Calculated properties

Task: estimate the RPA+ on r2SCAN's orbitals result for Cl interstitial migration in ordered zinc-blende GaInAs2 (singly negative) (remark: The lowest form's or the saddle's largest moves, in the smaller cell and then in HSE06, add up to over 0.8 Å, so HSE06's value is less sure; not checked against measurements).
Answer: hopping barrier within the (0 0 1) plane 0.53 eV

Task: estimate the DFT (r2SCAN) result for the (110) surface of Co3InN in Pm-3m (ending in half a plane of Co over CoInN).
Answer: surface relaxation Δz of the outer Co atoms (relative to the slab center, outward positive) -0.30 Å